Q: What does HISS give for O interstitial in amorphous In-Ga-Zn-O (In:Ga:Zn = 4:1:1) (at a site where it rests at charge 0 as a peroxide ion, with O bonded to Ga at 1.89 Å, In at 2.26 Å, and O bonded to Zn at 1.98 Å, In at 2.21 Å, Ga at 2.21 Å) (remark: a learned potential made the glass; not checked against measurements, and a related check on crystals missed; one site in one model; includes a lasting rearrangement of the glass)?
A: The transition level below conduction band (0/-2) is 1.59 eV and the transition level above valence band (0/-2) is 1.67 eV.

Task: estimate the HISS result for N occupying the oxygen site in amorphous 1:3:2 In-Ga-Zn oxide (O site, first coordination shell in the undefected structure: 3 Ga at 1.85, 1.87, 1.89 Å) (remark: a learned potential made the glass; not checked against measurements, and a related check on crystals missed; a single hole may be bound too weakly; one site in one model).
Answer: transition level below conduction band (+1/0) 1.88 eV, transition level below conduction band (0/-1) 1.76 eV, transition level above valence band (+1/0) 1.80 eV and transition level above valence band (0/-1) 1.93 eV

Task: estimate the HSE06 (relaxed in HSE06) result for the molecular O2 interstitial defect in amorphous InZnO (In/Zn = 1/3) (at a site beside a void where it rests at charge 0 as a triplet O2 molecule, with O bonded to Zn at 2.23 Å, and O bonded to In at 2.48 Å) (remark: a learned potential made the glass; not checked against measurements, and a related check on crystals missed; one site in one model).
Answer: transition level below conduction band (0/-2) 0.67 eV, transition level below conduction band (0/-1) 1.15 eV and transition level below conduction band (-1/-2) 0.19 eV

Task: estimate the HSE06 (relaxed in HSE06) result for Cl on O's site in amorphous In-Ga-Zn oxide (In:Ga:Zn = 1:4:1) (at an O site originally bonded to Zn at 1.96 Å, Zn at 1.98 Å, Ga at 2.02 Å, In at 2.17 Å) (remark: a learned potential made the glass; not checked against measurements; one site in one model).
Answer: transition level below conduction band (+1/-1) -0.53 eV

Task: estimate the DD-PBE0 result for interstitial O in amorphous InGaZnO4 (cooled at 3 K/ps) (at a site where it rests at charge 0 as a peroxide ion, with O bonded to Zn at 2.08 Å, Ga at 2.20 Å, Zn at 2.21 Å, and O bonded to Ga at 1.93 Å, In at 2.20 Å) (remark: a learned potential made the glass; not checked against measurements, and a related check on crystals missed; a single hole may be bound too weakly; one site in one model).
Answer: transition level below conduction band (0/-1) 1.13 eV, transition level below conduction band (-1/-2) 1.07 eV, transition level above valence band (0/-1) 2.30 eV and transition level above valence band (-1/-2) 2.36 eV

Q: What does DFT (r2SCAN) give for H_i in a-In-Ga-O (In:Ga = 1:5) (independent structural model 8 with 180 atoms) (remark: a learned potential made the glass; not checked against measurements; the RPA puts such levels lower in energy)?
A: The transition level below conduction band (+1/-1, between each charge's most stable site, counting only the hydride at -1) is -0.69 eV and the transition level below conduction band (+1/-1, between each charge's most stable site) is -0.38 eV.

Task: estimate the DFT (r2SCAN) result for amorphous indium zinc oxide (1:1 In:Zn) with one O replaced by N (on a host O site, original nearest neighbours Zn (1.86 Å), Zn (1.88 Å) and In (2.07 Å)) (remark: a learned potential made the glass; not checked against measurements, and a related check on crystals missed; the RPA puts such levels lower in energy; one site in one model).
Answer: transition level below conduction band (+1/-1) 0.33 eV

Q: What does hybrid DFT (HSE06) give for amorphous indium zinc oxide (5:1 In:Zn) with one O replaced by F (O site, first coordination shell in the undefected structure: 3 In at 2.10, 2.11, 2.15 Å) (remark: a learned potential made the glass; not checked against measurements; one site in one model; may include the glass's own relaxation; the ion has left its site, so it's more like an interstitial near a neutral vacancy; in a larger cell the conduction band may take its electrons)?
A: The transition level below conduction band (+1/-1) is -1.30 eV.

Q: What does hybrid DFT (HSE06) give for V_O in a-In-Ga-Zn-O (In:Ga:Zn = 1:1:2) (mean across sites) (remark: a learned potential made the glass; not checked against measurements; the RPA puts such levels lower in energy; some of its traps are shallow in r2SCAN, and may ionise in a larger cell)?
A: The transition level below conduction band (+2/0) is 0.05 eV, the transition level below conduction band (+2/0, after any downhill hop at each charge) is -0.03 eV and the transition level below conduction band (+2/0, with both charges kept at one site) is 0.13 eV.

Task: estimate the HISS result for amorphous indium gallium oxide (3:1 In:Ga) with one O replaced by N (O site with d(O–Ga) = 1.82 Å and d(O–In) = 2.23, 2.24 Å in the defect-free cell) (remark: a learned potential made the glass; not checked against measurements, and a related check on crystals missed; one site in one model).
Answer: transition level below conduction band (+1/-1) 0.85 eV and transition level above valence band (+1/-1) 2.35 eV

Q: What does hybrid DFT (HSE06) give for F occupying the oxygen site in amorphous 2:1:2 In-Ga-Zn oxide (O site, first shell in the undefected cell: 2 Zn at 2.03, 2.08 Å + 2 In at 2.11, 2.25 Å) (remark: a learned potential made the glass; not checked against measurements; one site in one model; includes a lasting rearrangement of the glass)?
A: The transition level below conduction band (+1/-1) is -0.76 eV.

Task: estimate the HSE06 (relaxed in HSE06) result for amorphous indium gallium oxide (1:1 In:Ga) with one O replaced by N (O site, first shell in the undefected cell: 2 Ga at 1.82, 2.01 Å + 2 In at 2.16, 2.20 Å) (remark: a learned potential made the glass; not checked against measurements, and a related check on crystals missed; the RPA puts such levels lower in energy; one site in one model; includes a lasting rearrangement of the glass).
Answer: transition level below conduction band (+1/-1) 0.17 eV